We ran MS1 on CaNiSe₂ (Cmcm, No. 63) (remark: doubtful: it includes the strain energy of another functional's geometry) and found that its E_f is -0.98 eV atom⁻¹.